Computed values

Q: What does an independent-particle absorption spectrum (r2SCAN+U, shifted to HSE06's gap) give for KMnVO4 [P321] (gap: HSE06, wavelength: 589, thickness: 500)?
A: The calculated height of the onset of absorption above the band gap is 0.02 eV, the spread of the onset of absorption between polarisations is 0.09 eV, the absorption coefficient at 589 nm is 0.00 per μm, the limiting solar efficiency of a film 500 nm thick is 0.0 %, the refractive index at 589 nm is 1.93 and the birefringence at 589 nm is 0.027.

Q: What does an independent-particle absorption spectrum (r2SCAN+rVV10, shifted to HSE06's gap) give for palladium(III) chloride (PdCl3) [C2/c] (gap: HSE06, wavelength: 589, thickness: 500)?
A: The calculated height of the onset of absorption above the band gap is 0.19 eV and the birefringence at 589 nm is 1.297.

Q: What does an independent-particle absorption spectrum (r2SCAN, shifted to HSE06's gap) give for wurtzite GaAs [P63mc] (gap: HSE06, wavelength: 589, thickness: 500)?
A: The calculated height of the onset of absorption above the band gap is 0.12 eV, the spread of the onset of absorption between polarisations is 0.16 eV, the absorption coefficient at 589 nm is 4.13 per μm, the limiting solar efficiency of a film 500 nm thick is 29.3 %, the refractive index at 589 nm is 3.59 and the birefringence at 589 nm is 0.088.
In experiments on GaAs (F-43m), the refractive index is 3.42 (single crystal).

Q: What does an independent-particle absorption spectrum (r2SCAN+rVV10, shifted to G0W0's gap) give for dirubidium peroxide (Rb2O2) [Immm] (gap: G0W0, wavelength: 589, thickness: 500)?
A: The calculated height of the onset of absorption above the band gap is 0.44 eV, the spread of the onset of absorption between polarisations is 0.54 eV, the absorption coefficient at 589 nm is 0.00 per μm, the limiting solar efficiency of a film 500 nm thick is 0.0 %, the refractive index at 589 nm is 1.59 and the birefringence at 589 nm is 0.117.

Task: estimate the an independent-particle absorption spectrum (r2SCAN+rVV10, shifted to HSE06's gap) result for barium hydride nitride (Ba2NH) [R-3m] (gap: HSE06, wavelength: 589, thickness: 500).
Answer: calculated height of the onset of absorption above the band gap 0.31 eV, spread of the onset of absorption between polarisations 0.00 eV, absorption coefficient at 589 nm 0.00 per μm, limiting solar efficiency of a film 500 nm thick 14.6 %, refractive index at 589 nm 2.74 and birefringence at 589 nm 0.009

Q: What does an independent-particle absorption spectrum (r2SCAN, shifted to HSE06's gap) give for Na3ScZrSe5 [Cm] (gap: HSE06, wavelength: 589, thickness: 500)?
A: The calculated height of the onset of absorption above the band gap is 0.16 eV, the spread of the onset of absorption between polarisations is 0.55 eV, the absorption coefficient at 589 nm is 2.25 per μm, the limiting solar efficiency of a film 500 nm thick is 24.4 %, the refractive index at 589 nm is 2.99 and the birefringence at 589 nm is 0.374.

Q: What does an independent-particle absorption spectrum (r2SCAN+U, shifted to HSE06's gap) give for Pb2ZrVO6 [I4mm] (gap: HSE06, wavelength: 589, thickness: 500)?
A: The calculated height of the onset of absorption above the band gap is 0.16 eV, the spread of the onset of absorption between polarisations is 0.01 eV, the absorption coefficient at 589 nm is 0.00 per μm, the limiting solar efficiency of a film 500 nm thick is 1.1 %, the refractive index at 589 nm is 2.36 and the birefringence at 589 nm is 0.056.

Task: estimate the an independent-particle absorption spectrum (r2SCAN+rVV10, shifted to HSE06's gap) result for tetragonal bismuth(III) oxyiodide (gap: HSE06, wavelength: 589, thickness: 500).
Answer: calculated height of the onset of absorption above the band gap 0.52 eV, spread of the onset of absorption between polarisations 0.37 eV, absorption coefficient at 589 nm 0.00 per μm, limiting solar efficiency of a film 500 nm thick 5.7 %, refractive index at 589 nm 2.85 and birefringence at 589 nm 0.292

Task: estimate the an independent-particle absorption spectrum (r2SCAN, shifted to HSE06's gap) result for RbZn4As3 [P4/mmm] (gap: HSE06, wavelength: 589, thickness: 500).
Answer: calculated height of the onset of absorption above the band gap 1.04 eV, spread of the onset of absorption between polarisations 0.15 eV, absorption coefficient at 589 nm 4.31 per μm, limiting solar efficiency of a film 500 nm thick 11.2 %, refractive index at 589 nm 3.76 and birefringence at 589 nm 0.172

Q: What does an independent-particle absorption spectrum (r2SCAN+rVV10, shifted to G0W0's gap) give for magnesium indium selenide (MgIn2Se4) [C2/m] (gap: G0W0, wavelength: 589, thickness: 500)?
A: The calculated height of the onset of absorption above the band gap is 0.22 eV, the refractive index at 589 nm is 2.63 and the birefringence at 589 nm is 0.075.

Q: What does an independent-particle absorption spectrum (r2SCAN+rVV10, shifted to HSE06's gap) give for ZrIBr [P21/m] (gap: HSE06, wavelength: 589, thickness: 500)?
A: The calculated height of the onset of absorption above the band gap is 0.15 eV, the spread of the onset of absorption between polarisations is 0.29 eV, the absorption coefficient at 589 nm is 12.76 per μm, the limiting solar efficiency of a film 500 nm thick is 18.7 %, the refractive index at 589 nm is 3.19 and the birefringence at 589 nm is 1.095.

Q: What does an independent-particle absorption spectrum (r2SCAN+rVV10, shifted to HSE06's gap) give for MgSiAsP [I212121] (gap: HSE06, wavelength: 589, thickness: 500)?
A: The calculated height of the onset of absorption above the band gap is 0.84 eV, the spread of the onset of absorption between polarisations is 0.15 eV, the absorption coefficient at 589 nm is 0.02 per μm, the limiting solar efficiency of a film 500 nm thick is 6.5 %, the refractive index at 589 nm is 3.14 and the birefringence at 589 nm is 0.067.

Task: estimate the an independent-particle absorption spectrum (r2SCAN+rVV10, shifted to HSE06's gap) result for Cs2LaIO6 [Fm-3m] (gap: HSE06, wavelength: 589, thickness: 500).
Answer: calculated height of the onset of absorption above the band gap 0.59 eV, spread of the onset of absorption between polarisations 0.00 eV, absorption coefficient at 589 nm 0.00 per μm, limiting solar efficiency of a film 500 nm thick 0.0 %, refractive index at 589 nm 1.97 and birefringence at 589 nm 0.000

Task: estimate the an independent-particle absorption spectrum (r2SCAN+U+rVV10, shifted to HSE06's gap) result for scacchite (manganous chloride) (gap: HSE06, wavelength: 589, thickness: 500).
Answer: calculated height of the onset of absorption above the band gap 1.12 eV, spread of the onset of absorption between polarisations 0.46 eV, absorption coefficient at 589 nm 0.00 per μm, limiting solar efficiency of a film 500 nm thick 0.0 %, refractive index at 589 nm 1.85 and birefringence at 589 nm 0.050
Measurements on it find a refractive index of 1.622 (scacchite, at 589 nm, along c).

Q: What does an independent-particle absorption spectrum (r2SCAN, shifted to G0W0's gap) give for barium diamide (Ba(NH2)2) [C2/m] (gap: G0W0, wavelength: 589, thickness: 500)?
A: The calculated height of the onset of absorption above the band gap is 0.02 eV, the spread of the onset of absorption between polarisations is 1.24 eV, the absorption coefficient at 589 nm is 0.00 per μm, the limiting solar efficiency of a film 500 nm thick is 0.0 %, the refractive index at 589 nm is 1.65 and the birefringence at 589 nm is 0.094.

Task: estimate the an independent-particle absorption spectrum (r2SCAN+rVV10, shifted to HSE06's gap) result for Cs2Pb2O3 [R-3m] (gap: HSE06, wavelength: 589, thickness: 500).
Answer: calculated height of the onset of absorption above the band gap 0.03 eV, spread of the onset of absorption between polarisations 0.44 eV, absorption coefficient at 589 nm 2.19 per μm, limiting solar efficiency of a film 500 nm thick 21.8 %, refractive index at 589 nm 2.35 and birefringence at 589 nm 0.187

Task: estimate the an independent-particle absorption spectrum (r2SCAN, shifted to HSE06's gap) result for Ca2CdAsP [Cmc21] (gap: HSE06, wavelength: 589, thickness: 500).
Answer: calculated height of the onset of absorption above the band gap 0.20 eV, spread of the onset of absorption between polarisations 0.18 eV, absorption coefficient at 589 nm 1.91 per μm and limiting solar efficiency of a film 500 nm thick 20.8 %

Task: estimate the an independent-particle absorption spectrum (r2SCAN, shifted to HSE06's gap) result for LiTaNi2Sb2 [I-42d] (gap: HSE06, wavelength: 589, thickness: 500).
Answer: calculated height of the onset of absorption above the band gap 0.67 eV, spread of the onset of absorption between polarisations 0.02 eV, absorption coefficient at 589 nm 43.43 per μm and limiting solar efficiency of a film 500 nm thick 12.9 %

Q: What does an independent-particle absorption spectrum (r2SCAN+rVV10, shifted to HSE06's gap) give for Pd3BrCl5 [P-1] (gap: HSE06, wavelength: 2000, thickness: 500)?
A: The calculated height of the onset of absorption above the band gap is 0.54 eV, the spread of the onset of absorption between polarisations is 0.16 eV, the absorption coefficient at 2000 nm is 0.00 per μm and the limiting solar efficiency of a film 500 nm thick is 9.8 %.

Q: What does an independent-particle absorption spectrum (r2SCAN, shifted to HSE06's gap) give for ThTiO4 [I41/amd] (gap: HSE06, wavelength: 589, thickness: 500)?
A: The calculated height of the onset of absorption above the band gap is 0.36 eV, the refractive index at 589 nm is 2.02 and the birefringence at 589 nm is 0.159.

Q: What does an independent-particle absorption spectrum (r2SCAN+rVV10, shifted to HSE06's gap) give for europous sulfate (EuSO4) [I41/a] (gap: HSE06, wavelength: 589, thickness: 500)?
A: The calculated height of the onset of absorption above the band gap is 0.08 eV, the spread of the onset of absorption between polarisations is 0.00 eV, the absorption coefficient at 589 nm is 0.00 per μm, the limiting solar efficiency of a film 500 nm thick is 0.0 %, the refractive index at 589 nm is 1.77 and the birefringence at 589 nm is 0.013.
As measured, EuSO4 (BaSO4 type, Pnma) has a refractive index of 1.67 (single crystal, at 589 nm, greatest principal value).

Q: What does an independent-particle absorption spectrum (r2SCAN+rVV10, shifted to HSE06's gap) give for CoAuSe2Br4 [Fdd2] (gap: HSE06, wavelength: 589, thickness: 500)?
A: The calculated height of the onset of absorption above the band gap is 0.11 eV, the refractive index at 589 nm is 3.43 and the birefringence at 589 nm is 1.479.

Task: estimate the an independent-particle absorption spectrum (r2SCAN, shifted to HSE06's gap) result for ZrTaN3 [Pnma] (gap: HSE06, wavelength: 589, thickness: 500).
Answer: calculated height of the onset of absorption above the band gap 0.26 eV, refractive index at 589 nm 3.57 and birefringence at 589 nm 0.378

Q: What does an independent-particle absorption spectrum (PBE, shifted to HSE06's gap) give for HoScS3 [R32] (gap: HSE06, wavelength: 589, thickness: 500) (remark: 4f levels left out)?
A: The calculated height of the onset of absorption above the band gap is 0.28 eV, the spread of the onset of absorption between polarisations is 0.07 eV, the absorption coefficient at 589 nm is 0.00 per μm, the limiting solar efficiency of a film 500 nm thick is 2.9 %, the refractive index at 589 nm is 2.78 and the birefringence at 589 nm is 0.016.